At the r2SCAN level, hexagonal scandium indium gallium oxide (ScIn2GaO6) (space group P-6m2) shows a formation energy per atom of -2.36 eV/atom.
According to HSE06, monoclinic Ag2Ga2S3Te (space group C2) ((001)-plane biaxial strain: -1.5%) has a calculated min. direct gap of 1.978 eV, a strain energy of 2.488 meV/atom and an average in-plane stress (tensile positive) of -1.126 GPa.